Calculations on Ca4Ga2N [I4_1/amd] with r2SCAN yield a K_0 of 50 GPa.
With r2SCAN, we obtain for Li5BiO5 [C2/m] an energy spacing of the two uppermost valence bands of 0.11 eV.
Calculations on alpha-Ga4GeO8 [C2/m] with GW (G₀W₀@r²SCAN) yield a calculated energy gap of 4.99 eV.
Calculations on Cu2CoBr5 [Cm] with r²SCAN+U+rVV10 yield an electric field gradient (EFG) V_zz at copper nuclei of -5.44 ×10²¹ V/m², an EFG asymmetry parameter η at the Cu site of 0.54, an absolute value of eQV_zz/h at the copper nucleus of 28.9 MHz, a highest Cu NQR frequency of 15.1 MHz, an electric field gradient (EFG) V_zz at cobalt nuclei of 1.04 ×10²¹ V/m² and an EFG asymmetry parameter η at the Co site of 0.20.
With r2SCAN, we obtain for Ba2Ir2Ga5 [P4/mmm] (remark: metallic, and in good metals electrons carry most of the heat) a B/G of 2.13, a v_l of 3.64 km/s, a shear sound velocity of 1.96 km/s, a mean sound speed of 2.18 km/s, a T_Debye of 219 K and a minimal lattice thermal conductivity (k_min) of 0.48 W m-1 K-1.
With r²SCAN+rVV10, we obtain for CsInCl2F2 [P4/mmm] a d_NN(In–F) of 2.11 Å, a d_NN(In–Cl) of 2.46 Å and a d_NN(Cs–Cl) of 3.47 Å.
Calculations on Ca4SiN4 [P2_1/c] with r2SCAN yield a B/G of 1.86, a v_l of 7.22 km/s, a shear sound velocity of 4.04 km/s, a mean sound speed of 4.49 km/s, a T_Debye of 544 K and a minimal lattice thermal conductivity (k_min) of 1.4 W m-1 K-1.
Calculations on Cu3Au4Al [I4/mmm] with r2SCAN yield an average Bader charge of Cu of 0.35 e, an average Bader charge of Au of -0.75 e and an average Bader charge of Al of 1.98 e.
Calculations on Fr2TeO2F4 [C2/m] with r2SCAN yield a K_0 of 22 GPa.
With r²SCAN+U+rVV10, we obtain for MnICl3 [P2_1/c] a cell volume per atom of 27.4 Å³/atom.
With r2SCAN, we obtain for AgBi2RuO6 [R3] a C11 of 157 GPa, a C12 of 144 GPa, a C13 of 57.1 GPa, a C33 of 72.0 GPa, a C44 of 27.8 GPa and a C14 of -4.4 GPa.
With r2SCAN, we obtain for CaGe2O5 [Pbam] an effective mass of electrons of 0.34 m_0.
Calculations on Ca2Pt4AlSi3 [P-4m2] with r2SCAN (remark: elastically unstable) yield a C11 of 181 GPa, a C12 of 81.8 GPa, a C13 of 124 GPa, a C33 of 209 GPa, a C44 of 58.7 GPa and a C66 of -3.8 GPa.
With r²SCAN+rVV10, we obtain for K2InTe2 [Cmc2_1] an optical dielectric constant (real part, 633 nm) of 5.7 and an imaginary part of the relative permittivity at 633 nm of 1.8.
With r2SCAN, we obtain for Y2Hf2Sn2N [I4/mmm] a 4d orbital population per Y atom (occupied states) of 2.1, a DOS-weighted average of E − E_F over occupied Y 4d states of -2.11 eV, a 5d orbital population per Hf atom (occupied states) of 2.8, a DOS-weighted average of E − E_F over occupied Hf 5d states of -2.86 eV, a 5s orbital population per Sn atom (occupied states) of 1.3 and a DOS-weighted average of E − E_F over occupied Sn 5s states of -8.05 eV.
With r²SCAN+rVV10, we obtain for LaY4Bi5 [Immm] a mean atoms-in-molecules (AIM) basin volume for La of 23.9 Å3, a mean atoms-in-molecules (AIM) basin volume for Y of 17.8 Å3 and a mean atoms-in-molecules (AIM) basin volume for Bi of 45.4 Å3.